optB86b-vdW on r2SCAN geometries predicts that vacancy-assisted yttrium migration in Al1 C1 Ti2 (#194) (occupying the Al lattice site, associated with a missing Al atom) (remark: not checked against measurements) has a solute–vacancy binding enthalpy at 0 K (positive when the pair is bound) of -0.02 eV. PBEsol + non-self-consistent spin-orbit coupling on rescaled r2SCAN geometries gives C1 Ta1 (#225) (remark: not checked against measurements) a bulk Sharvin conductance per unit area in the [111] direction at 300 K of 1.14 ×10¹⁵ S/m². HSE06 predicts that a silicon monovacancy adjacent to arsenic incorporated on the silicon sublattice in α-quartz SiO2 (most stable geometry for each charge state) (remark: depends on the cell's size; not checked against measurements) has a relaxation volume at charge +1, Fermi level at the top of the valence band of -33.5 Å^3 and a relaxation volume (charge state +1, electron reservoir at the CBM) of -16.7 Å^3. HSE06 on r2SCAN geometries gives a Zn atom (bonded to 4 O; 2.82 Å from the defect) at interstitial H (charge -1; as a hydroxyl; nearest metals Ga at 2.4 Å, Zn at 2.5 Å, Ga at 2.7 Å, Zn at 2.8 Å and Ga at 2.9 Å) in amorphous gallium zinc oxide with an atomic Ga:Zn ratio of 2:1 (remark: such values missed their lab check; a learned potential made the glass; metals trap two of the electrons; includes a lasting rearrangement of the glass) a ⁶⁷Zn NMR quadrupolar coupling parameter C_Q of 33.2 MHz. HSE06 predicts that technetium incorporated on the gallium sublattice in β-Ga2O3 (charge +1, spin 3/2, on the Ga site with 6 O at a mean 2.00 Å, about Cs symmetry, nucleus: Ga with 6 O at 1.91 to 2.13 Å, 3.14 Å from the atom with the most spin, mean of 2 alike) (remark: the isotropic part lacks core polarization) has a ⁶⁹Ga isotropic hyperfine coupling of 24.0 MHz and a ⁶⁹Ga anisotropic hyperfine parameter b (A∥ = a + 2b) of 1.06 MHz. RPBE gives a Si dangling bond (backed by two Si and one Ge, a centre of the Pb family) near the interface of SiO2/Si0.5Ge0.5(001) strained to Si (0.9 Å into the Si0.5Ge0.5 from interface 1, total charge 0, reaction: Si-H → bare Si + H in a nearby bond) (remark: one path at one site in one model; the products have a lower arrangement; the same calculation in HSE06 missed its lab check) a ΔE = E_final − E_initial of 1.78 eV. PBEsol ΔSCF on r2SCAN+rVV10 geometries gives a C atom (in C5HF6O2; bonded to O and 2 C; one of 2 alike) of reacted hexafluoroacetylacetone (enol) (split into C5HF6O2 (on Hf) and H (on O)) on hydroxyl-terminated monoclinic HfO2 (-111) (terminal OH: 2.3 nm⁻², bridging OH: 2.3 nm⁻², H2O: 2.3 nm⁻²) (at a coverage of 0.76/nm²) (remark: its lab check passed, but had no case like this; other products may be lower; less sure, as electrons probably drifted into a level that the hole pulls down) a C 1s BE (vs. E_vac of the adsorbate-free surface, one-point calibration to experiment) of 292.34 eV. r2SCAN+rVV10//rev-vdW-DF2 predicts that an adlayer of NO on Al-terminated NiAl(100) (1.0 nm² cell) (remark: not checked against measurements; the surface itself rearranges; a forced packing, past saturation) has an average chemisorption or physisorption energy per adsorbate at 14.1 per nm², negative if bound of -2.19 eV. HSE06 gives polar orthorhombic (Pca21) Hf0.5Zr0.5O2 with Tm on 6.25% of the cation sites and compensating vacancies on 1.56% of the O sites (stress-free, one quasi-random Hf15Zr15Tm2O63 cell, single domain, axis 1 the long one and 3 along the polarization as counted from fluorite) (remark: not checked against measurements) a second-order elastic constant C44 of 88 GPa, a second-order elastic constant C55 of 76 GPa and a second-order elastic constant C66 of 114 GPa. r2SCAN ΔSCF on HSE06 geometries gives an added N atom (bonded to 1 O at 1.54 Å and 3 Al at 1.87 to 2.01 Å; 5.2 Å into the amorphous Al2O3 from the interface) at an O vacancy with added N (charge +1; 5.2 Å into the amorphous Al2O3 from the interface) in a stack of amorphous Al2O3 film on amorphous In3GaZn2O8 (remark: atoms' shifts narrowly missed their lab check; one small model of the interface; includes a wider rearrangement of the stack; a final state kept from drawing electrons into an empty level) a core-level N 1s binding energy (on a scale that puts the mean O 1s line of the amorphous Al2O3 at 531 eV, calibrated to one measured line of each element) of 398.81 eV. LAK on r2SCAN geometries predicts that a Zn atom (bonded to 4 O; 3.71 Å from the defect) at an O vacancy (charge 0; the missing O was bonded to 2 Ga and 1 Zn; nearest metals Ga at 1.7 Å, Zn at 1.9 Å, Ga at 2.9 Å, Ga at 3.0 Å and Ga at 3.6 Å) in amorphous Ga-Zn oxide (Ga:Zn = 1:1) (remark: such values missed their lab check; a learned potential made the glass; includes a lasting rearrangement of the glass) has a ⁶⁷Zn NMR quadrupolar coupling parameter C_Q of 21.2 MHz. DD-PBE0 on HSE06 geometries predicts that vanadium (V, which isn't a vacancy) on Si's site in beta-Si3N4 (P63/m) (charge -1, spin 1, about Cs symmetry, nucleus: Si with 4 N at 1.68 to 1.75 Å, 2.95 Å from the atom with the most spin) (remark: the isotropic part lacks core polarization) has a Fermi-contact hyperfine coupling a for silicon-29 of -12.2 MHz and a ²⁹Si anisotropic hyperfine parameter b (with A∥ = a + 2b) of -0.79 MHz. r2SCAN+rVV10 predicts that a bilayer of BiTeCl (Cl-Bi-Te from the bottom) on BiTeCl (Te-Bi-Cl from the bottom) with its upper layer shifted 5/6 of the cell's long diagonal from AbC CaB stacking (bottom-up stacking notation with anions in capitals, the AbC AbC registry lies at 1/3) (remark: not checked against measurements) has an energy difference ΔE from the AbC AbC configuration of 56.05 meV per unit cell and a d_int (distance between the layers' facing atomic planes) of 3.280 Å. PBEsol ΔSCF on HSE06 geometries gives a Si atom (bonded to 1 O at 1.64 Å, 1 N at 1.71 Å and 2 Si at 2.29 to 2.34 Å; bonded to the added N; 2.5 Å into the Si from the interface) at a regular Si-Si bond with added NH (charge 0; 1.2 Å into the Si from the interface) in a stack of model 3 of the SiO2/Si(001) interface (remark: atoms' shifts narrowly missed their lab check; one small model of the interface; the frozen core made Si's shifts 12% too large in test molecules) a Si 2p CLS vs. the average BE inside defect-free Si of 0.88 eV, an initial-state contribution to the Si 2p core-level shift relative to the mean line position inside the defect-free Si of 0.27 eV and a Si 2p BE shift due to core-hole screening, relative to the mean line inside the Si in the absence of the defect of 0.61 eV. RPBE//rev-vdW-DF2 gives the reaction 2 Ni(acac)2(g) + 7 AlH3(N(CH3)3)(g) → Ni2Al3(s) + 4 AlH2(acac)(g) + 7 N(CH3)3(g) + 13/2 H2(g) (acac: acetylacetonate) (remark: this method missed its lab check, putting depositions too far uphill) a ΔE_elec of reaction of -9.40 eV, a reaction Gibbs energy at 200 °C with all gaseous species at partial pressures of 1 bar of -15.11 eV, a reaction Gibbs energy at 300 °C with all gaseous species at partial pressures of 1 bar of -16.20 eV and a reaction Gibbs energy at 400 °C with all gaseous species at partial pressures of 1 bar of -17.29 eV. LDA gives a BaTiO3–BaSnO3 perovskite superlattice with (111) orientation (layers 3 and 1 cation planes thick, unstressed R-3m cell, pseudo-cubic axes ordered a ≤ b ≤ c) (remark: the same calculation in PBEsol on the r2SCAN+rVV10 structure missed its lab check) a clamped-ion permittivity ε_∞,a of 5.92, an ε_∞ along b of 5.92 and an ε_∞ along c of 5.92. RPBE//rev-vdW-DF2 gives Mo(PhEt)2 adsorbed on Mo(321) precovered with 7.8 O per nm² (1.67 nm² cell, PhEt: ethylbenzene) (remark: the same calculation in rev-vdW-DF2 missed its lab check on clean surfaces; a pose with a barely broken bond is lower; an adsorbate's ring lies on the surface, and has nearly left its metal; an adsorbed state may be short-lived; it binds differently on the clean surface) an adsorption energy difference from the bare surface (positive if weaker) of 3.57 eV. PBEsol gives Ni (Fm-3m) (in tension along [100], other stresses relaxed) (remark: past the first instability in PBEsol) a volume strain ε_V in tension at ε = 15% of 6.4 %, a volume strain ε_V in tension at ε = 17.5% of 7.6 %, a volume strain ε_V in tension at ε = 20% of 8.8 %, a volume strain ε_V in tension at ε = 22.5% of 10.2 %, a volume strain ε_V in tension at ε = 25% of 11.8 % and a volume strain ε_V in tension at ε = 27.5% of 13.4 %. G0W0@ωB97X-D3(BJ)//ωB97X-D3(BJ) predicts that gaseous Sc(iPr)Cl2 (name: dichloro(isopropyl)scandium) (remark: not checked against measurements) has an E_B of occupied level 1 (numbered from the HOMO, degenerate levels grouped) of 8.9 eV, an E_B of occupied level 2 (numbered from the HOMO, degenerate levels grouped) of 11.5 eV, an E_B of occupied level 3 (numbered from the HOMO, degenerate levels grouped) of 11.6 eV, an E_B of occupied level 4 (numbered from the HOMO, degenerate levels grouped) of 12.0 eV, an E_B of occupied level 5 (numbered from the HOMO, degenerate levels grouped) of 12.6 eV and an E_B of occupied level 6 (numbered from the HOMO, degenerate levels grouped) of 12.8 eV. HSE06 predicts that oxygen incorporated on the nitrogen sublattice adjacent to carbon incorporated on the nitrogen sublattice in Al1 N1 (charge -1, spin 1/2, about Cs symmetry, nucleus: N with 4 Al at 1.86 to 1.91 Å, 1.9 Å from the atom with the most spin, mean of 2 alike) (remark: this charge is never the stable one) has a smallest-magnitude principal value of the ¹⁴N hyperfine tensor of 26.2 MHz, an intermediate-magnitude principal value of the ¹⁴N hyperfine tensor of 26.4 MHz, a ¹⁴N hyperfine A-tensor eigenvalue with the largest absolute value of 31.7 MHz and a core contribution to A_iso(¹⁴N) of -1.16 MHz. PBEsol predicts that one W adatom on the Al(111) surface biaxially compressed by 1.5% (remark: not checked against measurements; the adatom is metastable, as it's lower once it enters or rearranges the surface) has a hopping diffusion barrier E_hop along the lowest-barrier direction of 0.131 eV and an E_exch, barrier for swapping with a top-layer atom of 0.655 eV. r2SCAN predicts that a Zn atom (neighbours O at 1.93, 1.95, 1.97 and 2.07 Å; nearest metal Zn at 2.71 Å; 3.67 Å from the defect) at an O vacancy holding one H (charge 0; as H on metal; the missing O was bonded to 4 Zn; nearest metals Zn at 1.8 Å, Zn at 1.9 Å, Zn at 2.1 Å, Zn at 2.4 Å and Zn at 3.6 Å) in amorphous Ga-Zn oxide (Ga:Zn = 1:5) (remark: not checked against measurements; a learned potential made the glass; the isotropic part lacks core polarization; this form is never the stable one in HSE06) has an isotropic value of the ⁶⁷Zn hyperfine A tensor of 13.9 MHz, a ⁶⁷Zn hyperfine principal value (smallest in magnitude) of 13.4 MHz, a ⁶⁷Zn HFC tensor principal value of intermediate magnitude of 13.6 MHz and a principal ⁶⁷Zn HFCC (largest in magnitude) of 14.6 MHz. transition-state theory on RPBE with r2SCAN+rVV10's prefactor predicts that a single F atom adsorbed on Nb(110) (remark: the same calculation in r2SCAN+rVV10 missed its lab check on barriers; only a scale, as the barrier is under 3 kT) has a surface-diffusion hop rate per path, lowest-barrier direction, 250 °C of 2.6e+11 s⁻¹ and a surface-diffusion hop rate per path, lowest-barrier direction, 400 °C of 4.8e+11 s⁻¹. ωB97M-V//ωB97X-D3(BJ) gives the gas-phase dissociation GaCl2(NiPr2)⁻ → GaCl2 + NiPr2⁻ (remark: not checked against measurements) a dissociation energy at 0 K of 3.55 eV.